- BiSbTe [P3m1], +1.5% uniaxial strain along [1-100]: DFT-PBEsol (remark: doubtful) strain energy 0.705 meV per atom
- NiCo₂Si₆ [No. 164], +1.2% [0001] uniaxial strain: MACE-MPA-0 (machine-learned potential) strain energy 1.499 meV per atom, stress along the uniaxial loading direction (positive for tension) 2.950 GPa
- cubic TiBaO₃, +1% [001] uniaxial strain: MACE-MPA-0 (machine-learned potential) strain energy 0.859 meV per atom, stress along the uniaxial loading direction (positive for tension) 2.079 GPa
- MgCdSSe [No. 156], (0001) biaxial strain, ε_∥ = +1.5%, ε_⊥ = 0: DFT-PBE strain energy 3.666 meV per atom, average of the two in-plane principal stresses (tension taken as positive) 1.601 GPa
- tetragonal TiSrO₃, biaxially strained by -3.6% in the (001) plane: PET-OMat-S (machine-learned potential) strain energy 31.57 meV per atom, average of the two in-plane principal stresses (tension taken as positive) -11.88 GPa
- Cr₄BiLiO₈ [No. 119], +3.6% [100] uniaxial strain, lateral dimensions fixed: SevenNet-l3i5 (machine-learned potential) (remark: doubtful) strain energy 8.157 meV per atom, stress along the uniaxial loading direction (positive for tension) 6.052 GPa
- Sn₃SiO₈ [No. 12], biaxially strained by -0.5% in the (001) plane: PET-OMAD-S (machine-learned potential) strain energy 0.508 meV per atom, average of the two in-plane principal stresses (tension taken as positive) -1.500 GPa
- wurtzite GaAs [No. 186], +1.5% [0001] uniaxial strain: MACE-MPA-0+D3(BJ) (machine-learned potential) strain energy 2.230 meV per atom, stress along the uniaxial loading direction (positive for tension) 2.052 GPa
- AlInPAs [No. 160], (101̄0) biaxial strain, ε_∥ = +2%, ε_⊥ = 0: DFT-PBEsol strain energy 9.416 meV per atom, average of the two in-plane principal stresses (tension taken as positive) 3.029 GPa
- CoFeSi₄ [No. 166], biaxially strained by -2.4% in the (0001) plane: MACE-MPA-0 (machine-learned potential) strain energy 12.82 meV per atom, average of the two in-plane principal stresses (tension taken as positive) -6.355 GPa
- Bi₄PO₄I [No. 12], biaxially strained by +1% in the (010) plane: SevenNet-l3i5 (machine-learned potential) strain energy 1.038 meV per atom, average of the two in-plane principal stresses (tension taken as positive) 0.799 GPa
- AlCuTe₂ [No. 122], +2.4% [110] uniaxial strain, lateral dimensions fixed: SevenNet-l3i5 (machine-learned potential) strain energy 4.053 meV per atom, stress along the uniaxial loading direction (positive for tension) 1.896 GPa